{"compound": "NaAgCl2", "space_group": "P4/mmm", "system": "SL with (m, n) = (1, 1)", "method": "r2SCAN meta-GGA", "average electron effective mass [m₀]": 0.32}